{"formula": "protolytic elimination of HF from SiF₄ + CH₃OH to form SiF₃OCH₃ in the gas phase", "xc": "transition-state theory with Eckart tunneling on PW6B95-D3(BJ)//ωB97X-D3(BJ)", "remark": "the same calculation in ωB97M-V missed its lab check on rates", "log10 of the bimolecular rate constant in cm³/(molecule·s) at 100 °C (high-pressure limit)": -24.4, "log10 of the bimolecular rate constant in cm³/(molecule·s) at 200 °C (high-pressure limit)": -22.1, "log10 of the bimolecular rate constant in cm³/(molecule·s) at 300 °C (high-pressure limit)": -20.6, "log10 of the bimolecular rate constant in cm³/(molecule·s) at 400 °C (high-pressure limit)": -19.5}
{"formula": "gas-phase silyl group transfer between GeCl₄ and Si₂H₆ producing GeCl₃SiH₃ and SiH₃Cl", "xc": "transition-state theory with Eckart tunneling on PBE0-D3(BJ)//ωB97X-D3(BJ)", "remark": "not checked against measurements", "log10 of the bimolecular rate constant in cm³/(molecule·s) at 100 °C (high-pressure limit)": -42.8, "log10 of the bimolecular rate constant in cm³/(molecule·s) at 200 °C (high-pressure limit)": -36.7, "log10 of the bimolecular rate constant in cm³/(molecule·s) at 300 °C (high-pressure limit)": -32.7, "log10 of the bimolecular rate constant in cm³/(molecule·s) at 400 °C (high-pressure limit)": -29.9}